Simulation summary

When [Pt(C2H3O2)(H2O)3]⁺(aq) + C2H3O2⁻(aq) ⇌ [Pt(C2H3O2)2(H2O)2](aq) + H2O (ligand, in any protonation state: acetate) is calculated with PBE0-D3(BJ)/SMD//B3LYP-D4 with no outer waters (remark: the same calculation in ωB97M-V/SMD missed its lab check; the method's mean absolute error on like measurements is 10.0 log units), the log10 of the association constant at 25 °C is 12.8. We ran ωB97M-V/SMD//B3LYP-D4 with no outer waters on the conversion of [CeF2(H2O)7]²⁺ to [CeF3(H2O)5]⁺ in water by uptake of one F⁻ ion and loss of 2 H2O (remark: this method missed its lab check; the method's mean absolute error on like measurements is 9.3 log units) and found that its log10 of the association constant at 25 °C is 25.1 and its standard Gibbs free energy of reaction at 25 °C is -143.4 kJ/mol. We ran ωB97M-V/SMD//B3LYP-D4 with 12 explicit outer waters on the formation of [HfCl3(H2O)4]⁺ from [HfCl2(H2O)5]²⁺ and Cl⁻ in water with loss of H2O (remark: this method missed its lab check; the method's mean absolute error on like measurements is 2.5 log units) and found that its log10 of the association constant at 25 °C is -2.7 and its standard Gibbs free energy of reaction at 25 °C is 15.4 kJ/mol.